DFT results

Q: What does WC give for Cu4Al [R-3m] ([0001]–[11-20] shear strain: +1.8%)?
A: The computed bandgap energy is 0.0 eV.

Q: What does AM05 give for BaHSeBr [P6_3mc] (remark: without LO-TO splitting)?
A: The top zone-centre optical mode is 2342 cm^-1.

Task: estimate the PET-MAD-S 1.6 (machine-learned potential) result for LiAlSnSe4 [I-4] (remark: without LO-TO splitting).
Answer: top zone-centre optical mode 355 cm^-1

Q: What does HSE06 give for YAgAl [P-62m]?
A: The lowest optical phonon frequency at Γ (imaginary shown as negative) is 90.79 cm^-1.

Q: What does GW (G0W0 from r2SCAN) give for a 2D sheet of Mo2S2SeTe (isotropic in-plane strain of +0.8%)?
A: The computed minimum vertical band gap is 2.169 eV.

Q: What does r2SCAN give for C10H10FeN4O10 [P-1] (at 3 GPa)?
A: The largest atomic spin magnetic moment is 3.553 μB.

Task: estimate the PBEsol result for SrNb2O6 [P-31m] (-2.4% biaxial strain parallel to (0001), zero out-of-plane strain).
Answer: average in-plane stress (σ_xx + σ_yy)/2 (tensile > 0) -9.599 GPa

Task: estimate the PBEsol result for Ba2Cu4Sn3Bi [P-4m2] (biaxial ε_∥ = -2%, (100) plane).
Answer: mean atomic volume 23 Å³ per atom

Q: What does AM05+SOC give for MnMoP2 [P6_3/mmc]?
A: The magnetic moment is 0.4 μB/atom.

Task: estimate the r2SCAN result for BaMoS4 [I4_1/a] (biaxial ε_∥ = +1.6%, (001) plane).
Answer: strain energy 1.971 meV/atom and average in-plane stress (σ_xx + σ_yy)/2 (tensile > 0) 0.721 GPa

Q: What does PBEsol give for YbFCl [P4/nmm] (at 3 GPa) (remark: doubtful: two programs disagree under PBEsol)?
A: The mean atomic volume is 15 Å³ per atom.

Q: What does MACE-MPA-0 (machine-learned potential) give for W7Si [Fmmm]?
A: The formation energy from the elements is 0.1 eV per atom.

Task: estimate the MACE-MPA-0 (machine-learned potential) result for Mo8Ni [I4/mmm].
Answer: lowest optical phonon frequency at Γ (imaginary shown as negative) 79.23 cm^-1

Q: What does GW (G0W0 from PBE) give for Li2HgSiS3Se [Cm]?
A: The computed bandgap energy is 2.8 eV.

Q: What does PBEsol give for CaPbSn2O6 [Fm-3m]?
A: The energy relative to the Pmm2 phase is 27.90 meV/atom.

Task: estimate the HSE06 result for Na2CdBr4 [Cmmm] (-1.5% uniaxial strain parallel to [001]).
Answer: computed bandgap energy 4.4 eV

Task: estimate the MACE-MPA-0+D3(BJ) (machine-learned potential) result for Ga2AlB2N5 [Imm2] ([010]–[001] shear strain: +3.6%).
Answer: strain energy 6.590 meV/atom and shear stress σ_s 6.738 GPa

Q: What does PBEsol give for ilmenite-type MgGeO3 (-1% uniaxial strain parallel to [1-100]) (remark: doubtful)?
A: The direction-averaged hole mass m_h (harmonic mean) is 1.685 m₀.

Task: estimate the EAM (force field) result for Pt5Ni4Au [P4/mmm].
Answer: incompressibility 209 GPa

Task: estimate the MACE-MPA-0+D3(BJ) (machine-learned potential) result for Al2TeSe [P-6m2].
Answer: mean atomic volume 27 Å³ per atom

Task: estimate the r2SCAN+D3(BJ)+SOC result for Au5Zn3 [P4/mmm] (at 5 GPa).
Answer: electronic DOS in a window of about ±0.2 eV centered on the Fermi energy 0.220 states/eV per atom

Q: What does HSE06 give for Ti2Ru7 [Fmmm] (+1.5% uniaxial strain parallel to [001])?
A: The computed bandgap energy is 0.0 eV.

Task: estimate the LAK result for RhPdNi2Ge2 [P4mm] (+0.75% uniaxial strain parallel to [100]).
Answer: electronic DOS in a window of about ±0.2 eV centered on the Fermi energy 0.382 states/eV per atom

Task: estimate the PBEsol result for Mn4FePtCo4 [P4mm] (remark: without LO-TO splitting).
Answer: top zone-centre optical mode 313 cm^-1